compound; symmetry; method; remark; ΔH_mix relative to Sc3BSn (Pm-3m) and Sc3CSn (Pm-3m) [meV atom⁻¹]
Sc6BCSn2; Fm-3m; WC; doubtful: it includes the strain energy of another functional's geometry; -7.092